First-principles data

clean Si(001)-(2×1), reaction C2H4(g) → C2H4* (addition to dangling bonds; one C atom bonds to each site) at the two atoms of one dimer (bare Ge and bare Ge), periodic surface cell, 2.36 nm² | transition-state theory on rev-vdW-DF2//r²SCAN+rVV10 (remark: r2SCAN+rVV10 missed its lab check on barriers) | log10 of the rate coefficient in s⁻¹ for crossing the barrier out of the adsorbed state at 800 °C: 10.8 | log10 of the rate coefficient in s⁻¹ for crossing the barrier out of the adsorbed state at 1000 °C: 11.0
hydroxylated (0001) surface of α-Al₂O₃ with a bridging OH density of 15.3 nm⁻², reaction O-H* + O-WCl4* → (O)2WCl3* + HCl (later ligand exchange; following O-H* + WCl5 → O-WCl4* + HCl; the grafted W is bonded to one O of the surface), periodic surface cell, 1.37 nm² | transition-state theory on RPBE//r²SCAN+rVV10 (remark: r2SCAN+rVV10 missed its lab check on barriers) | log₁₀ of the first-order rate constant for barrier crossing at 100 °C, in s⁻¹: 0.1 | log₁₀ of the first-order rate constant for barrier crossing at 200 °C, in s⁻¹: 2.8 | log₁₀ of the first-order rate constant for barrier crossing at 300 °C, in s⁻¹: 4.5 | log₁₀ of the first-order rate constant for barrier crossing at 400 °C, in s⁻¹: 5.7
Si(100)-(2×1), with one H on each dimer atom, etch step (*Si)2SiF2 + HF(g) + HF(g) → (*Si)SiF3 + *SiH + HF(g) (HF breaking the Si-Si back bond, with a second HF as the proton's relay; once the site has reacted with 1 HF), 1.18 nm² cell | transition-state theory on ωB97M-V//r²SCAN+rVV10 (remark: r2SCAN+rVV10 missed its lab check on barriers; other bonds change too) | log10 of the unimolecular rate constant in s⁻¹ at 25 °C, adsorbed state to transition state: -17.7 | log10 of the unimolecular rate constant in s⁻¹ at 250 °C, adsorbed state to transition state: -5.4 | log10 of the unimolecular rate constant in s⁻¹ at 600 °C, adsorbed state to transition state: 1.1
α-cristobalite SiO₂(101) with single silanols (one OH per surface Si) at 4.9 per nm², reaction O-GaEt2* + H2O → O-GaEt(OH)* + C2H6 (co-reactant's ligand exchange; following O-H* + GaEt3 → O-GaEt2* + C2H6; the grafted Ga is bonded to one O and one OH of the surface), periodic surface cell, 1.63 nm² | transition-state theory on ωB97M-V//r²SCAN+rVV10 (remark: r2SCAN+rVV10 missed its lab check on barriers) | log10 of the rate coefficient in s⁻¹ for crossing the barrier out of the adsorbed state at 300 °C: 0.8 | log10 of the rate coefficient in s⁻¹ for crossing the barrier out of the adsorbed state at 400 °C: 2.4
otherwise H-terminated 4H-SiC(000-1), reaction BH2* → BH* + H* (decomposition of an adsorbed fragment; the group's H moves to a surface C atom that is two bonds from its site) at two neighbouring top atoms (C-BH2 and bare C), periodic surface cell, 0.98 nm² | transition-state theory on r²SCAN+rVV10 (remark: this method missed its lab check on barriers) | log₁₀ of the first-order rate constant for barrier crossing at 1100 °C, in s⁻¹: 9.1 | log₁₀ of the first-order rate constant for barrier crossing at 1350 °C, in s⁻¹: 9.7 | log₁₀ of the first-order rate constant for barrier crossing at 1600 °C, in s⁻¹: 10.2
a-Si₃N₄ with 4.3 NH₂/nm² and 4.3 NH/nm², etch step (*N)2SiF2 + HF(g) + H2O(g) → (*N)SiF3 + *NH + H2O(g) (HF breaking the Si-N back bond, with H2O as the proton's relay; once the site has reacted with 1 HF), Si center, neighbors before reaction F (1.59 Å), F (1.61 Å), N (1.73 Å) and N (1.75 Å), scission of the 1.73 Å bond, 1.16 nm² cell | transition-state theory on rev-vdW-DF2//r²SCAN+rVV10 (remark: r2SCAN+rVV10 missed its lab check on barriers; its edge-sharing tetrahedra may be unusually reactive; one patch of a glass that a learned potential made; one site of one small amorphous model; the surface is metastable, as it has a lower form) | common logarithm of the rate coefficient in s⁻¹ for crossing the barrier from the adsorbed state at 25 °C: -9.3 | common logarithm of the rate coefficient in s⁻¹ for crossing the barrier from the adsorbed state at 250 °C: -0.4 | common logarithm of the rate coefficient in s⁻¹ for crossing the barrier from the adsorbed state at 600 °C: 4.2
otherwise clean Ge(001)-2×1 with an in-plane strain of −3.0%, reaction SiH2* → SiH* + H* (decomposition of an adsorbed fragment; the group's H moves to a surface Ge atom that is two bonds from its site) bridging the two atoms of one dimer (Ge and Ge), periodic surface cell, 2.41 nm² | transition-state theory on RPBE//r²SCAN+rVV10 (remark: r2SCAN+rVV10 missed its lab check on barriers; the surface rearranged as it relaxed) | log₁₀ of the first-order rate constant for barrier crossing at 300 °C, in s⁻¹: 1.2 | log₁₀ of the first-order rate constant for barrier crossing at 400 °C, in s⁻¹: 2.9 | log₁₀ of the first-order rate constant for barrier crossing at 500 °C, in s⁻¹: 4.2